Simulation summary

We ran r2SCAN on Ca3Ni4Al7 (space group C2/m) and found that its imaginary part of the dielectric constant due to interband transitions at 3 eV is 9.8 and its imaginary part of the dielectric constant due to interband transitions at 5 eV is 5.0. We ran r²SCAN shifted to the HSE06 gap on Nb2O3 (space group R-3) and found that its n(0) is 4.14, its clamped-ion dielectric permittivity ε(∞) is 17.1, its refractive index at 589 nm is 3.23, its birefringence Δn at long wavelengths is 1.366, its refractive-index anisotropy at 589 nm is 0.030 and its direct-transition absorption onset at α = 1 × 10⁴ cm⁻¹ is 0.62 eV. We ran r2SCAN on Ca3RhZn2 (space group Pnma, orthorhombic) and found that its heat of formation is -0.38 eV atom⁻¹. We ran r²SCAN+rVV10 shifted to the HSE06 gap on F4O2RbRe (space group P-42_1m, tetragonal) and found that its direct-transition absorption onset at α = 1 × 10⁴ cm⁻¹ is 5.11 eV, its calculated absorption onset relative to the band gap is 0.01 eV, its direct-transition absorption onset at α = 10 × 10⁴ cm⁻¹ is 6.06 eV, its α_direct at λ = 589 nm is 0.00 per μm and its maximum theoretical PV efficiency for a 0.5-micrometer-thick absorber (direct absorption only) is 0.0 %. When K3Sr2NpO6 (space group C2/m) is calculated with r²SCAN+U, the on-site magnetic moment m_Np is 1.88 μB. When Ta3Mo4 (space group R-3m) is calculated with r2SCAN, the real dielectric function ε1(633 nm) is -1.7 and the imaginary dielectric function ε2(633 nm) is 27. When Ag2Cr2O7 (space group C2/m) is calculated with r2SCAN, the pressure derivative of the band gap is -51.2 meV/GPa, the calculated volume deformation potential of the band gap aV is 2.59 eV and the bulk modulus B is 50.7 GPa. We ran r²SCAN+rVV10 on C12H18N2O4 (space group P-1, triclinic) and found that its calculated band gap is 2.70 eV. We ran r2SCAN on Pb3Sr2 (space group P4/mbm, tetragonal) and found that its heat of formation is -0.60 eV atom⁻¹. When Be2Pd3Sr (space group P6/mmm, hexagonal) is calculated with r2SCAN, the reflectivity (450 nm) is 59 %, the reflectivity (550 nm) is 60 %, the reflectivity (633 nm) is 59 % and the reflectivity (650 nm) is 59 %. When B12Cl12Cs2 (space group Fm-3, cubic) is calculated with r²SCAN+rVV10, the electron effective mass is 0.81 m₀. We ran r2SCAN on Al5Co2Zr (space group I4/mmm, tetragonal) and found that its electric field gradient Vzz at Zr is 0.69 ×10²¹ V/m², its asymmetry parameter of the electric field gradient at Zr is 0.00, its absolute value of eQV_zz/h at the zirconium nucleus is 2.92 MHz, its highest nuclear quadrupole resonance frequency of zirconium is 0.876 MHz, its electric field gradient Vzz at Co is -2.84 ×10²¹ V/m² and its asymmetry parameter of the electric field gradient at Co is 0.00.